Simulation summary

Pt4MnCa2Si3 in P-4m2, #115 / r2SCAN meta-GGA / formation energy per atom -1.0 eV per atom
CdHgTe2 in I-42d, #122 / r2SCAN+rVV10 / hole effective mass mh* in the (001) plane 0.53 m_0 / c-axis hole mass mh,c 0.53 m_0